{"compound": "calcium yttrium telluride (CaY2Te3)", "space_group": "P-3m1, No. 164", "method": "PBEsol", "bulk modulus [GPa]": 56}